Calculated properties

Task: estimate the DFT-r2SCAN result for BaRhO6Cl (P312, #149) (remark: doubtful: two programs disagree under PBEsol).
Answer: mass density 5.011 g/cm^3, avg. NN distance r_NN 1.881 angstrom, lattice parameter a 4.971 angstrom and avg. NN distance at the Cl site (6 neighbors) 1.759 angstrom

Task: estimate the DFT-r2SCAN result for MgZn3STe3 (Amm2) (-2% uniaxial strain along [100]).
Answer: atomic volume 27.1 Å3/atom

Task: estimate the r2SCAN+D4 result for C2HgN2S2 (C2/m, #12).
Answer: E_f 0.21 eV per atom
In the lab, it shows a formation enthalpy of 200.8 kJ/mol, or 0.2973 eV/atom (298.15 K).

Task: estimate the HISS result for Sr3Al2Sn4 (C2/m).
Answer: theoretical band gap E_g 0.00 eV

Task: estimate the DFT-HSE06 result for Pb3Cd3SSe5 (P3m1, #156).
Answer: electron effective mass m* 0.20 mₑ

Task: estimate the PET-OMAD-S (machine-learned potential) result for PdPtAuZn (I4/mmm, #139).
Answer: atomic volume 14.8 Å3/atom

Q: What does DFT-r2SCAN give for Ti2CoPt2Si4 (P-3m1, #164)?
A: The atomic volume is 15.6 Å3/atom.

Task: estimate the vdW-DF3-opt1 result for Sr2Pd4As3 (I-4m2, #119).
Answer: atomic volume 20.6 Å3/atom

Task: estimate the optPBE-vdW result for YGe2 (P6/mmm, #191).
Answer: atomic volume 22.2 Å3/atom

Task: estimate the evGW0@PBEsol result for BaWO4 (I41/amd).
Answer: theoretical band gap E_g 7.41 eV

Q: What does HSE12s give for VTe (Cmcm, #63) (+2% biaxial strain in the (001) plane)?
A: The largest local magnetic moment (spin contribution) is 2.501 μB.

Q: What does SevenNet-0 (machine-learned potential) give for ordered Ba0.5Sr0.5TeO4 (P-3m1, #164)?
A: The atomic volume is 21.4 Å3/atom.

Task: estimate the vdW-DF2 result for P2Te3 (P-3m1, #164) (on the lattice of As2Te3).
Answer: Voigt–Reuss–Hill shear modulus 8.02 GPa, VRH-averaged elastic modulus E 19.84 GPa and isotropic Poisson ratio (VRH) 0.237

Q: What does r2SCAN-L give for Cu3Ag2Sn (Amm2) (+3.6% uniaxial strain along [100])?
A: The mean density of states in a window of roughly ±0.2 eV centred on E_F is 0.287 states/eV per atom.

Task: estimate the DFT-HSE06 result for Sn3Ge2Pb7 (P3m1, #156) (remark: doubtful: it includes the strain energy of another functional's geometry).
Answer: E_f 0.22 eV per atom

Task: estimate the DFT-PBEsol result for Rh4Au2Ni5 (P-1) (on the lattice of Co2Rh4Ni5).
Answer: avg. NN distance r_NN 2.484 angstrom and avg. NN distance at the Au site (12 neighbors) 2.568 angstrom

Q: What does DFT-HSE06 give for Sc2InGaN4 (Ima2) (at 2.5 GPa)?
A: The lattice parameter a is 6.729 angstrom, the unit cell dimension b is 6.751 angstrom, the c is 9.645 angstrom, the mass density is 5.010 g/cm^3, the avg. NN distance r_NN is 2.024 angstrom and the shortest Ga–neighbor distance in the first coordination shell is 1.970 angstrom.

Task: estimate the r2SCAN+SOC result for MgMo5Se8 (F-43m, #216).
Answer: theoretical lowest direct band-gap energy E_dir 0.326 eV

Q: What does DFT-PBEsol give for η-Mn3N2 (I4/mmm, #139) (spins alternating (100) planes)?
A: The magnetic moment is 0.00 μB/atom.

Q: What does DFT-r2SCAN give for CoNiAgSb4 (C2/m) (+1% biaxial strain in the (010) plane, other dimensions held)?
A: The theoretical band gap E_g is 0.00 eV.

Task: estimate the r2SCAN+D3(BJ) result for Ti3Se2Te4 (P-3m1).
Answer: mean density of states in a window of roughly ±0.2 eV centred on E_F 0.406 states/eV per atom, Voigt–Reuss–Hill shear modulus 22.90 GPa, VRH-averaged elastic modulus E 55.96 GPa, C11 94.98 GPa, C12 22.16 GPa and C13 15.33 GPa

Q: What does DFT-PBEsol give for B2 TiRu (Pm-3m) (+4.5% shear strain between [110] and [001])?
A: The reflectance at 589 nm is 58.76 %, the 589 nm refractive index is 5.031, the extinction coefficient at 589 nm is 3.525, the 193 nm refractive index is 0.871 and the extinction coefficient at 193 nm is 2.646.

Q: What does DFT-r2SCAN give for K2VBr6 (Fm-3m, #225) (no spin)?
A: The theoretical band gap E_g is 0.00 eV.

Q: What does DFT-r2SCAN give for FeGe2 (I4/mcm) (+0.75% uniaxial strain along [001])?
A: The atomic volume is 14.4 Å3/atom.

Task: estimate the DFT (LDA) result for BClBrI (P2_1/m, #11) (+1% biaxial strain in the (010) plane).
Answer: theoretical lowest direct band-gap energy E_dir 3.424 eV

Q: What does DFT-PBEsol give for Ti2NiAl3 (R-3m, #166) (on the lattice of Hf2NiAl3)?
A: The theoretical band gap E_g is 0.00 eV.

Q: What does r2SCAN+D3(BJ) give for LaHAt2 (R3m, #160)?
A: The atomic volume is 31.7 Å3/atom.

Task: estimate the SevenNet-l3i5 (machine-learned potential) result for Fe4PdMn4 (I4/mmm, #139).
Answer: Voigt–Reuss–Hill shear modulus 104.2 GPa, VRH-averaged elastic modulus E 270.2 GPa, C11 392.5 GPa, C12 53.45 GPa, C13 195.8 GPa and C33 343.0 GPa

Task: estimate the WC result for orthorhombic SrCuO2.
Answer: mean density of states in a window of roughly ±0.2 eV centred on E_F 0.170 states/eV per atom

Q: What does DFT (LDA) give for ordered CrS1.5Se0.5 (P3m1, #156) (remark: doubtful: it includes the strain energy of another functional's geometry)?
A: The E_f is -0.78 eV per atom.

Task: estimate the DFT-r2SCAN result for Ag5Al4 (Immm, #71) (-1.2% biaxial strain in the (010) plane).
Answer: lattice parameter a 3.833 angstrom, unit cell dimension b 8.906 angstrom, c 8.624 angstrom, mass density 7.302 g/cm^3, avg. NN distance r_NN 2.781 angstrom and shortest Al–neighbor distance in the first coordination shell 2.778 angstrom

Q: What does DFT-PBEsol give for Au2AgSn6 (C2/m, #12)?
A: The atomic volume is 23.4 Å3/atom.